Simulation summary

Compound, Symmetry, System, Theory, Remark, Result
NRuV, I-4m2, "O dopant on a N site (next to 2 Ru and 4 V), 1 out of 10", DFT (r2SCAN), -, lattice constant a 4.025 Å; lattice constant c 8.051 Å; mean distance from the doped site to its 6 nearest neighbours 2.135 Å; change in volume per atom 0.305 %
Fe3O4, I41/amd, -, DFT-PBEsol, not the ground state, lattice constant a 5.704 Å; lattice constant c 8.063 Å
Al3CoNiRh, Immm, -, DFT-PBEsol, -, lattice constant a 4.098 Å; lattice constant b 5.777 Å; lattice constant c 12.30 Å
GeLaO5Y, Pc, "N dopant on an O site (site 4 of 10), 1 out of 20", DFT-PBE, -, lattice constant a 9.589 Å; lattice constant b 7.251 Å; lattice constant c 7.009 Å; mean distance from the doped site to its nearest neighbour 1.809 Å; change in volume per atom 1.237 %